{"formula": "Hf3Zr3In8", "sg": "Amm2, no. 38", "xc": "r²SCAN", "mean interatomic distance between zirconium and its 10 nearest neighbouring atoms [Å]": 3.114}